DFT results

vdW-DF3-opt1 gives rhombohedral AuCuSr2 [R3m] (remark: doubtful) a mean carrier speed at the Fermi energy of 4.356 10⁵ m/s. vdW-DF2 predicts that L10 FeNi [P4/mmm] (+0.5% biaxial strain parallel to (110)) (remark: doubtful) has a mean carrier speed at the Fermi energy of 4.191 10⁵ m/s. OFR2 gives tetragonal Ni3V [I4/mmm] (at the lattice parameters of TaNi3) a mean carrier speed at the Fermi energy of 2.522 10⁵ m/s and a maximum spin magnetic moment on a single atom of 0.000 μB. MGGAC predicts that tetragonal NiPtTiZn [I-4m2] has a mean carrier speed at the Fermi energy of 1.763 10⁵ m/s. GGA-PBEsol predicts that Ba3Ca [Cmmm] (remark: doubtful) has a mean carrier speed at the Fermi energy of 2.510 10⁵ m/s. r2SCAN+SOC gives tetragonal AgIn2Zn [P4mm] (remark: doubtful) a mean carrier speed at the Fermi energy of 11.05 10⁵ m/s. BEEF-vdW gives tetragonal Hf2LaNi [P4/mmm] (remark: doubtful) a mean carrier speed at the Fermi energy of 2.547 10⁵ m/s. GGA-PBEsol gives tetragonal Ag2CuSn [I4/mmm] (remark: doubtful) a mean carrier speed at the Fermi energy of 10.07 10⁵ m/s.